Calculated properties

Crystal & Theory & Remark & Result \\
\hline
GaN/In0.3125Al0.25Ga0.4375N on GaN(10−10) & HSE06 + SOC & - & E_c(In0.3125Al0.25Ga0.4375N) - E_c(GaN) -0.514 eV; computed band gap E_g of GaN 3.22 eV; computed band gap E_g of In0.3125Al0.25Ga0.4375N 2.66 eV \\
Si/Si0.5625Ge0.4375 heterojunction on a (110) Si substrate & HSE06 + SOC & - & E_c(Si0.5625Ge0.4375) - E_c(Si) 0.0999 eV; E_v(Si) - E_v(Si0.5625Ge0.4375) -0.471 eV; computed band gap E_g of Si 1.12 eV; computed band gap E_g of Si0.5625Ge0.4375 0.752 eV \\
Al0.1875Ga0.8125Sb/InAs0.8125Sb0.1875 heterojunction on a (110) InAs substrate & HSE06 + SOC & - & E_c(InAs0.8125Sb0.1875) - E_c(Al0.1875Ga0.8125Sb) -1.00 eV; E_v(Al0.1875Ga0.8125Sb) - E_v(InAs0.8125Sb0.1875) 0.310 eV; computed band gap E_g of Al0.1875Ga0.8125Sb 0.826 eV; computed band gap E_g of InAs0.8125Sb0.1875 0.136 eV \\
GaP/In0.0625Al0.1875Ga0.75P heterojunction on a (110) GaP substrate & HSE06 + SOC & - & E_c(In0.0625Al0.1875Ga0.75P) - E_c(GaP) -0.126 eV; E_v(GaP) - E_v(In0.0625Al0.1875Ga0.75P) 0.0597 eV; computed band gap E_g of GaP 2.22 eV; computed band gap E_g of In0.0625Al0.1875Ga0.75P 2.15 eV \\
GaSb/In0.875Al0.125As0.9375Sb0.0625 heterojunction on a (001) GaSb substrate & HSE06 + SOC & - & E_c(In0.875Al0.125As0.9375Sb0.0625) - E_c(GaSb) -0.734 eV; E_v(GaSb) - E_v(In0.875Al0.125As0.9375Sb0.0625) 0.543 eV; computed band gap E_g of GaSb 0.589 eV; computed band gap E_g of In0.875Al0.125As0.9375Sb0.0625 0.398 eV \\
GaP/GaAs heterojunction on a (001) AlP substrate & HSE06 + SOC & - & E_c(GaAs) - E_c(GaP) -0.00167 eV; E_v(GaP) - E_v(GaAs) -0.678 eV; computed band gap E_g of GaP 2.15 eV; computed band gap E_g of GaAs 1.47 eV \\
GaAs/In0.25Al0.3125Ga0.4375P on GaAs(001) & HSE06 + SOC & - & E_c(In0.25Al0.3125Ga0.4375P) - E_c(GaAs) 0.138 eV; E_v(GaAs) - E_v(In0.25Al0.3125Ga0.4375P) 0.541 eV; computed band gap E_g of GaAs 1.30 eV; computed band gap E_g of In0.25Al0.3125Ga0.4375P 1.98 eV \\
Al0.0625Ga0.9375As0.6875P0.3125/GaAs heterojunction on a (001) GaAs substrate & HSE06 + SOC & - & E_c(GaAs) - E_c(Al0.0625Ga0.9375As0.6875P0.3125) -0.189 eV; E_v(Al0.0625Ga0.9375As0.6875P0.3125) - E_v(GaAs) -0.123 eV; computed band gap E_g of Al0.0625Ga0.9375As0.6875P0.3125 1.62 eV; computed band gap E_g of GaAs 1.30 eV \\
Ge/Si0.34375Ge0.59375Sn0.0625 on Ge(110) & HSE06 + SOC & - & E_c(Si0.34375Ge0.59375Sn0.0625) - E_c(Ge) -0.00798 eV; E_v(Ge) - E_v(Si0.34375Ge0.59375Sn0.0625) 0.178 eV; computed band gap E_g of Ge 0.716 eV; computed band gap E_g of Si0.34375Ge0.59375Sn0.0625 0.886 eV \\
GaP/Al0.4375Ga0.5625As0.3125P0.6875 heterojunction on a (001) GaP substrate & HSE06 + SOC & - & E_c(Al0.4375Ga0.5625As0.3125P0.6875) - E_c(GaP) -0.260 eV; E_v(GaP) - E_v(Al0.4375Ga0.5625As0.3125P0.6875) -0.00465 eV; computed band gap E_g of GaP 2.22 eV; computed band gap E_g of Al0.4375Ga0.5625As0.3125P0.6875 1.95 eV \\
In0.8125Ga0.1875As/InAs heterojunction on a (001) InAs substrate & HSE06 + SOC & - & E_c(InAs) - E_c(In0.8125Ga0.1875As) -0.0184 eV; E_v(In0.8125Ga0.1875As) - E_v(InAs) 0.0558 eV; computed band gap E_g of In0.8125Ga0.1875As 0.262 eV; computed band gap E_g of InAs 0.300 eV \\
LaAl0.75Lu0.25O3/Sr0.5Pb0.5Sn0.75Ge0.25O3 heterojunction on a (001) SrTiO3 substrate & a dielectric-dependent hybrid + SOC & this method failed a lab check: barrier for electrons & E_c(Sr0.5Pb0.5Sn0.75Ge0.25O3) - E_c(LaAl0.75Lu0.25O3) -2.87 eV \\
GaAs0.4375Sb0.5625/Al0.625Ga0.375As0.5Sb0.5 heterojunction on a (001) InP substrate & HSE06 + SOC & - & E_c(Al0.625Ga0.375As0.5Sb0.5) - E_c(GaAs0.4375Sb0.5625) 0.505 eV; E_v(GaAs0.4375Sb0.5625) - E_v(Al0.625Ga0.375As0.5Sb0.5) 0.360 eV; computed band gap E_g of GaAs0.4375Sb0.5625 0.693 eV; computed band gap E_g of Al0.625Ga0.375As0.5Sb0.5 1.56 eV \\
In0.9375Al0.0625As0.875Sb0.125/In0.6875Al0.0625Ga0.25As heterojunction on a (001) GaSb substrate & HSE06 + SOC & - & E_c(In0.6875Al0.0625Ga0.25As) - E_c(In0.9375Al0.0625As0.875Sb0.125) 0.00643 eV; E_v(In0.9375Al0.0625As0.875Sb0.125) - E_v(In0.6875Al0.0625Ga0.25As) 0.0365 eV; computed band gap E_g of In0.9375Al0.0625As0.875Sb0.125 0.250 eV; computed band gap E_g of In0.6875Al0.0625Ga0.25As 0.293 eV \\
In0.8125Ga0.1875As0.375P0.625/In0.6875Ga0.3125As0.5P0.5 heterojunction on a (001) InP substrate & HSE06 + SOC & - & E_c(In0.6875Ga0.3125As0.5P0.5) - E_c(In0.8125Ga0.1875As0.375P0.625) -0.0389 eV; E_v(In0.8125Ga0.1875As0.375P0.625) - E_v(In0.6875Ga0.3125As0.5P0.5) -0.0704 eV; computed band gap E_g of In0.8125Ga0.1875As0.375P0.625 1.05 eV; computed band gap E_g of In0.6875Ga0.3125As0.5P0.5 0.945 eV \\
Al0.25Ga0.75As/In0.375Ga0.625As heterojunction on a (001) GaAs substrate & HSE06 + SOC & - & E_c(In0.375Ga0.625As) - E_c(Al0.25Ga0.75As) -0.508 eV; E_v(Al0.25Ga0.75As) - E_v(In0.375Ga0.625As) -0.292 eV; computed band gap E_g of Al0.25Ga0.75As 1.62 eV; computed band gap E_g of In0.375Ga0.625As 0.823 eV \\